First-principles data

PBEsol gives a (10-11)-oriented Fe$_{4}$Ni surface (R-3m) (8.4 Å slab) a surface energy of 3.15 J/m2.
r²SCANh gives kesterite CZTSe (I-4) a theoretical gap between filled and empty levels of 0.742 eV.
PBEsol predicts that a (100)-oriented hafnia surface (Pmn2$_{1}$) (6.8 Å slab) has an ionization energy of 5.76 eV.
r2SCAN predicts that CdHgGeSiP4 (I-4) has an elastic Debye temperature of 340.8 K.